Simulation summary

DFT (r2SCAN) gives the (010) NbRe surface in Cmmm a surface formation energy of 2.76 J m⁻². DFT (r2SCAN) gives the (111) MgZrGa2 surface in P4/mmm a surface formation energy of 1.23 J m⁻². r²SCANh gives Ba24Ge7SiO40 in I-4m2 a formation enthalpy of -2.80 eV atom⁻¹. r²SCAN+U predicts that Lu2Mn3Sb3O14 in C2/m has a formation enthalpy of -2.31 eV atom⁻¹. r²SCAN+rVV10 gives Y4InSe6 in Cmcm a B_0 of 50 GPa. DFT (r2SCAN) gives the (-111) Sb17S27 surface in P1 a surface formation energy of 0.16 J m⁻². r²SCAN+rVV10 gives GaAl2P3 in Cc a ρ of 2.95 g cm⁻³, an energy above the convex hull of competing phases of 3 meV atom⁻¹ and a cohesive energy (E_coh) of 4.18 eV atom⁻¹. r²SCAN+rVV10 gives the (201) Ho3AlC3 surface in Pmma a surface formation energy of 1.82 J m⁻². r²SCAN+D4 predicts that Nd2Te5 in Cmcm has a B_0 of 45 GPa. DFT (r2SCAN) predicts that K2SnSe3 in Cmce has an electronic contribution to the dielectric constant from r2SCAN of 5.08. DFT (r2SCAN) predicts that TlSe-type TlInTe2 has a formation enthalpy of -0.18 eV atom⁻¹. r²SCANh gives Zn12ZrSi5O24 in P1 a formation enthalpy of -2.30 eV atom⁻¹. RPBE gives the (101) surface of MnP-type MoAs in Pnma a RPBE molecular adsorption energy of CO of -1.38 eV. DFT (r2SCAN) predicts that the (100) α-Nb2C surface in Pnma has a surface formation energy of 3.30 J m⁻². DFT (r2SCAN) gives La2Ga3Sn3 in Pmmm a B_0 of 59 GPa. hybrid DFT (HSE06) gives Bi8In3Nb4BO28 in P2/m (no spin) a calculated bandgap of 3.08 eV.